compound	case	theory	remark	shortest pseudocubic lattice parameter [Å]	middle pseudocubic lattice parameter [Å]	max(apc, bpc, cpc) [Å]
monoclinic (P21/c) Hf0.5Zr0.5O2 with Sn on 6.25% of the cation sites	stress-free, one quasi-random Hf15Zr15Sn2O64 cell	LDA	not checked against measurements	5.067	5.157	5.234
HfO2:In (6.25 cat%) in the monoclinic P21/c phase with compensating V_O on 1.56% of sites	polar-phase (111) in-plane lattice, ε∥ = +2%, this phase in its lowest-energy epitaxial orientation, single quasirandom Hf30In2O63 supercell	LDA	not checked against measurements	4.897	5.060	5.261
Hf0.5Zr0.5O2:Al (12.5 cat%) in the monoclinic P21/c phase with compensating V_O on 3.12% of sites	polar-phase (001) in-plane lattice, ε∥ = -2%, this phase in its lowest-energy epitaxial orientation, single quasirandom Hf14Zr14Al4O62 supercell	PBEsol	not checked against measurements	4.895	5.113	5.298
P21/c monoclinic phase of ZrO2 with Lu dopants on 12.5% of cation sites and Ta co-dopants on 12.5%	fully relaxed, single Zr24Lu4Ta4O64 SQS	LDA	not checked against measurements	5.077	5.182	5.226
antipolar o-Hf0.5Zr0.5O2 (Pbca) with 3.12% Ca cation substitution compensated by 1.56% vacancies on the O sublattice	polar-phase (111) in-plane lattice, ε∥ = +2%, this phase in its lowest-energy epitaxial orientation, single quasirandom Zr16Hf15CaO63 supercell	LDA	not checked against measurements	5.029	5.071	5.245
HfO2:Yb (6.25 cat%) in the monoclinic P21/c phase with compensating V_O on 1.56% of sites	fully relaxed, single Hf30Yb2O63 SQS	r2SCAN+rVV10	not checked against measurements	5.109	5.194	5.273
HfO2:Fe (6.25 cat%) in the monoclinic P21/c phase with compensating V_O on 1.56% of sites	fully relaxed, single Hf30Fe2O63 SQS	LDA	not checked against measurements	5.049	5.118	5.217
antipolar orthorhombic (Pbca) HfO2 with N on 3.12% of the anion sites and compensating vacancies on 1.56% of the O sites	stress-free, Hf32O61N2 cell	r2SCAN	not checked against measurements	5.012	5.082	5.227
tetragonal (P42/nmc) Hf0.5Zr0.5O2 co-doped with Gd on 6.25% and Sc on 6.25% of the cation sites, with compensating vacancies on 3.12% of the O sites	fully relaxed, single Hf14Zr14Gd2Sc2O62 SQS	PBEsol	not checked against measurements	5.083	5.083	5.139
ZrO2 in the tetragonal P42/nmc phase with 3.12% anion-site N substitution and compensating vacancies on 1.56% of the O sites	epitaxially constrained to the polar phase's 0% biaxially strained (001) plane, in its own most stable orientation, Zr32O61N2 cell	PBEsol	not checked against measurements	5.054	5.066	5.252
Si-doped antipolar orthorhombic Pbca HfO2 with 6.25% of the cation sites occupied by Si	polar-phase (111) in-plane lattice, ε∥ = -3%, this phase in its lowest-energy epitaxial orientation, single quasirandom Hf30Si2O64 supercell	PBEsol	not checked against measurements	4.933	4.990	5.151
tetragonal (P42/nmc) Hf0.25Zr0.75O2 with Sc on 6.25% of the cation sites and compensating vacancies on 1.56% of the O sites	stress-free, one quasi-random Zr23Hf7Sc2O63 cell	HSE06	not checked against measurements	5.069	5.069	5.172
tetragonal (P42/nmc) phase of ZrO2 doped with In on 12.5% of cation sites, with 3.12% of the O sites vacant for charge compensation	fully relaxed, single Zr28In4O62 SQS	PBEsol	not checked against measurements	5.079	5.089	5.166
Hf0.5Zr0.5O2 with the monoclinic P21/c structure and 9.38% cationic substitution by Si	fully relaxed, single Zr15Hf14Si3O64 SQS	HSE06	not checked against measurements; the monoclinic phase is strongly distorted	5.084	5.108	5.357
monoclinic (P21/c) ZrO2 with Ce on 6.25% of the cation sites	stress-free, one quasi-random Zr30Ce2O64 cell	PBEsol	-	5.158	5.227	5.323
tetragonal (P42/nmc) phase of Hf0.5Zr0.5O2 doped with Y on 12.5% of cation sites, with 3.12% of the O sites vacant for charge compensation	polar-phase (001) in-plane lattice, ε∥ = 0%, this phase in its lowest-energy epitaxial orientation, single quasirandom Hf14Zr14Y4O62 supercell	r2SCAN+rVV10	not checked against measurements; the tetragonal cell is distorted, and is tetragonal only on average	5.079	5.113	5.255